Simulation summary

With revPBE, we obtain for chalcopyrite AlAgTe2 a lattice constant a of 6.487 Å and a c lattice constant of 12.295 Å. Experiment gives it a = 6.309, c = 11.85 Å (chalcopyrite, 298 K).